Simulation summary

Q: What does r²SCAN with spin–orbit coupling give for ZrVBr6 [#162]?
A: The V orbital moment for magnetization along the c axis is -0.007 Bohr magnetons and the orbital magnetic moment of vanadium with spins along [1 −1 0] is -0.004 Bohr magnetons.

Task: estimate the r²SCAN result for K2NaFeH6 [#15].
Answer: electron density-of-states effective mass 3.5 m0, conduction-band effective DOS at 300 K 1.6e+20 per cm³, energy difference from the first conduction band to the next with the same spin 0.00 eV, density of states effective mass of holes 32 m0, valence band effective density of states N_v at 300 K 4.5e+21 per cm³ and ΔE to next VB (same spin) 0.00 eV

Task: estimate the r²SCAN result for P2Te3O11 [P21/c].
Answer: formation energy relative to the convex hull 4 meV/atom, E_coh 4.43 eV/atom, density 4.56 g/cm3 and DFT+SOC formation energy -1.612 eV/atom
In experiments on P2Te3O11 (P21/c), the formation enthalpy is -2594.4 kJ/mol (298 K).

Q: What does r²SCAN give for Hf2AsPS2 [#44]?
A: The ρλ product along the least favorable axis is 255 ×10⁻¹⁶ Ω m².

Task: estimate the r²SCAN result for Sr2HoOsO6 [C2/m].
Answer: effective mass of electrons 0.86 m0

Task: estimate the r²SCAN result for V3Ir2Pt3 [Immm].
Answer: density of states at the Fermi energy including spin-orbit interaction 0.65 per eV per atom and binding energy per atom relative to free atoms (SOC included) 5.82 eV/atom

Task: estimate the r²SCAN+U result for Li4Mn3SnO8 [#12].
Answer: ΔE to next VB (same spin) 0.17 eV

Q: What does r²SCAN give for HfMn8Al3 [#156]?
A: The V/N is 14.3 A^3/atom.

Task: estimate the r²SCAN result for LiZr(CO3)(PO4) [P21].
Answer: effective mass of electrons 5.30 m0

Task: estimate the HSE06 result for Ca2SnS3 [Immm].
Answer: calculated bandgap energy 1.95 eV

Q: What does r²SCAN give for ZrRh4Sn6 [#121]?
A: The EFG tensor eigenvalue V_zz for Zr is 3.66 ×10²¹ V/m², the asymmetry parameter of the electric field gradient at Zr is 0.00, the Zr NQCC (absolute value) is 15.6 MHz, the highest ν_NQR(Zr) is 4.68 MHz, the EFG tensor eigenvalue V_zz for Rh is -2.97 ×10²¹ V/m² and the asymmetry parameter of the electric field gradient at Rh is 0.75.

Q: What does r²SCAN give for Ti3NbIn2C2 [#156]?
A: The V/N is 15.2 A^3/atom.

Q: What does r²SCAN give for BaIrAl2 [#166]?
A: The daylight transmittance of a 10 nm film is 44 %, the hyperbolic bandwidth is 0.07 eV and the mean ε2 over 800–2500 nm (interband only, no Drude term) is 15.

Task: estimate the r²SCAN result for CaSc2MgZn4 [#166].
Answer: ε_2^inter(0.5 eV) 64, ε_2^inter(0.75 eV) 36, ε_2^inter(1 eV) 21, ε_2^inter(1.25 eV) 15, ε_2^inter(1.5 eV) 14 and ε_2^inter(2 eV) 15

Q: What does r²SCAN give for Ruddlesden–Popper SrDy2Al2O7?
A: The Al NQCC (absolute value) is 5.71 MHz and the highest ν_NQR(Al) is 1.71 MHz.

Q: What does r²SCAN give for Sr3Hg2 [P4/mbm]?
A: The wavelength of the dip in reflectivity is 550 nm and the R at the reflectance dip is 67 %.